LDA on r²SCAN geometries gives the (111) coherent twin boundary in elemental silicon (Si) (Fd3̄m) (3% tensile strain normal to the plane, including the work done against the constant normal stress) (remark: not checked against measurements) a fault energy of 0.7 mJ/m².
LDA on r²SCAN geometries predicts that the (111) complex stacking fault in Cu₃Pt (Pm3̄m) (fault vector 1/6[112̄]) (remark: the same calculation in r2SCAN missed its lab check) has a fault energy of 130 mJ/m².
PBEsol on r²SCAN geometries gives the growth-type intrinsic stacking fault (I1) on (0001) in gallium mononitride (GaN) (P6₃mc) (p = 2×10²⁰ cm⁻³) (remark: not checked against measurements) a fault energy of 20.3 mJ/m².
PBEsol on r²SCAN geometries predicts that the superlattice intrinsic stacking fault on (111) in Al3Sc (Pm-3m) (with a shift of 1/3[-1-12], under 3% compressive strain along the plane's normal, counting the work against that constant stress) (remark: the same calculation in r2SCAN missed its lab check) has a fault energy of 187 mJ/m².
RPBE on r²SCAN geometries gives the (112) coherent twin boundary in columbium (Nb) (Im3̄m) (after shear displacement parallel to the boundary plane, starting from the ideal structure) (remark: not checked against measurements) a fault energy of 235 mJ/m².
PBEsol on r²SCAN geometries gives the intrinsic stacking fault on the (111) plane of an fcc Ag₀.₅Pd₀.₅ random solid solution (before any segregation) (remark: the same calculation in r2SCAN missed its lab check) a fault energy of 67.6 mJ/m².
PBEsol on r²SCAN geometries predicts that the (111) ISF in boron nitride (BN) (F4̄3m) (p = 2×10²⁰ cm⁻³) (remark: not checked against measurements) has a fault energy of 176 mJ/m².
RPBE on r²SCAN geometries predicts that the growth-type intrinsic stacking fault (I1) on (0001) in zirconium (Zr) (P6₃/mmc) (biaxially stretched by 2% in the plane) (remark: not checked against measurements) has a fault energy of 152 mJ/m².
HSE06 on r²SCAN geometries gives the (0001) extrinsic stacking fault in cadmium(II) selenide (CdSe) (P6₃mc) (remark: not checked against measurements) a fault energy of 1.5 mJ/m².
HSE06 on r²SCAN geometries predicts that the growth-type intrinsic stacking fault (I1) on (0001) in cadmium monosulfide (CdS) (P6₃mc) (remark: not checked against measurements) has a fault energy of 5.9 mJ/m².
PBEsol on r²SCAN geometries gives the (101̄0) Holt-type IDB in zinc monosulfide (ZnS) (P6₃mc) (after shear displacement parallel to the boundary plane, starting from the ideal structure) (remark: not checked against measurements) a fault energy of 2148 mJ/m².
LDA on r²SCAN geometries predicts that the (111) ISF in carbon (C) (Fd3̄m) has a fault energy of 269 mJ/m².
LDA on r²SCAN geometries gives the (111) coherent twin boundary in aluminium arsenide (AlAs) (F4̄3m) (rotational twin, under 2% in-plane biaxial compression) (remark: not checked against measurements) a fault energy of 2.3 mJ/m².
r²SCAN predicts that the intrinsic stacking fault on (111) in a random diamond-cubic Ge0.75Sn0.25 alloy (before any segregation) (remark: this method missed its lab check) has a fault energy of 65.5 mJ/m².
HSE06 on r²SCAN geometries predicts that the I2 stacking fault on (0001) in ZnO (P63mc) (under 2% tensile biaxial strain in the plane) (remark: not checked against measurements) has a fault energy of 117 mJ/m².
PBEsol on r²SCAN geometries gives the I1 stacking fault on (0001) in Os (P63/mmc) (under 3% compressive strain along the plane's normal, counting the work against that constant stress) (remark: not checked against measurements) a fault energy of 521 mJ/m².
PBEsol on r²SCAN geometries predicts that the inversion domain boundary of Holt's type on (10-10) in AlN (P63mc) (after sliding sideways from the ideal structure) (remark: not checked against measurements) has a fault energy of 5707 mJ/m².
PBEsol on r²SCAN geometries gives the embedded four-layer slab with hexagonal stacking on (111) in beryllium selenide (BeSe) (F4̄3m) (both boundaries taken together) (remark: not checked against measurements) a fault energy of 57.7 mJ/m².
LDA on r²SCAN geometries predicts that the (112̄0) inversion domain boundary with the IDB* structure in gallium monophosphide (GaP) (P6₃mc) (remark: not checked against measurements) has a fault energy of 306 mJ/m².
PBEsol on r²SCAN geometries predicts that an intrinsic stacking fault parallel to (111) in randomly alloyed cubic (zinc-blende) Cd₀.₅Hg₀.₅Te (before any segregation) (remark: the same calculation in r2SCAN missed its lab check) has a fault energy of 19.5 mJ/m².
r²SCAN predicts that the twinned slab bounded by two (111) twin boundaries three interplanar spacings apart in aluminium antimonide (AlSb) (F4̄3m) (both boundaries taken together) (remark: not checked against measurements) has a fault energy of 26.5 mJ/m² and a fault energy before relaxation of 27.5 mJ/m².
RPBE on r²SCAN geometries predicts that the coherent twin boundary on (111) in Al (Fm-3m) (under 2% compressive biaxial strain in the plane) (remark: not checked against measurements) has a fault energy of 48.2 mJ/m².
r²SCAN predicts that an intrinsic stacking fault parallel to (111) in randomly alloyed cubic (zinc-blende) Al₀.₅In₀.₅As (before any segregation) (remark: this method missed its lab check) has a fault energy of 25.0 mJ/m².
PBEsol on r²SCAN geometries gives the antiphase boundary on (112) in GaSb (F-43m) (mean of two inequivalent boundaries) (remark: not checked against measurements; the two boundaries charge each other, so it depends on their spacing) a fault energy of 259 mJ/m².
r²SCAN gives the intrinsic stacking fault on (111) in InAs (F-43m) (under 3% tensile strain along the plane's normal, counting the work against that constant stress) (remark: not checked against measurements) a fault energy of 24.1 mJ/m².
LDA on r²SCAN geometries gives the coherent twin on (111) whose composition plane is an anion layer in titanium(III) nitride (TiN) (Fm3̄m) (remark: not checked against measurements) a fault energy of 734 mJ/m².
RPBE on r²SCAN geometries predicts that the intrinsic stacking fault on the (111) plane of an fcc Cu₀.₇₅Ag₀.₂₅ random solid solution (before any segregation) (remark: the same calculation in r2SCAN missed its lab check) has a fault energy of 26.4 mJ/m².
HSE06 on r²SCAN geometries predicts that an intrinsic stacking fault parallel to (111) in randomly alloyed cubic (zinc-blende) Zn₀.₅Cd₀.₅Se (before any segregation) (remark: the same calculation in r2SCAN missed its lab check) has a fault energy of 3.8 mJ/m².
HSE06 on r²SCAN geometries predicts that an intrinsic stacking fault parallel to (111) in randomly alloyed cubic (zinc-blende) Zn₀.₆₆₇Mg₀.₃₃₃Se (before any segregation) (remark: the same calculation in r2SCAN missed its lab check) has a fault energy of 0.2 mJ/m².
r²SCAN gives the anti-phase boundary on the (110) plane in carborundum (SiC) (F4̄3m) (with in-plane displacement from the ideal configuration, normal strain ε⊥ = +3%, including work against constant σ⊥) (remark: not checked against measurements) a fault energy of 2121 mJ/m².
RPBE on r²SCAN geometries gives the (111) coherent twin boundary in titanium monoaluminide (TiAl) (P4/mmm) (3% compressive strain normal to the plane, including the work done against the constant normal stress) (remark: not checked against measurements) a fault energy of 60.5 mJ/m².
r²SCAN gives the coherent twin boundary on (111) in Ir (Fm-3m) (under 2% compressive biaxial strain in the plane) (remark: not checked against measurements) a fault energy of 210 mJ/m².